Calculated properties

| Crystal | Case | Functional | Bader charge of the reacting Al atom at the transition state [e] | Bader charge of the reacting F atom at the transition state [e] | Bader charge of the reacting Si atom at the transition state [e] | Bader charge of the reacting Cl atom at the transition state [e] |
|---|---|---|---|---|---|---|
| fluorinated α-Al<sub>2</sub>O<sub>3</sub>(0001) with 15.3 F/nm² | ligand transfer F* + SiCl4 → Cl* + SiFCl3, which hands Cl to a top Al atom (originally bonded to 3 O and 3 F; already with 1 Cl in place of as many F), 1.37 nm² cell | r2SCAN+rVV10 | 2.57 | -0.91 | 3.03 | -0.75 |